First-principles data

formula & symmetry & system & theory & mean distance to the closest neighbouring atom [Å] & slab thickness between the outermost nuclei [Å] & minimum interatomic distance [Å] \\
\hline
CdSiN2 & R3m & (11-20)-oriented surface, 9.5 Å film & DFT (PBE) & 1.832 & 9.016 & 1.653 \\
orthorhombic ZnSiN2 & Pna21 & (1 0 0)-oriented surface, 10.5 Å film & r2SCAN meta-GGA & 1.760 & 8.967 & 1.636 \\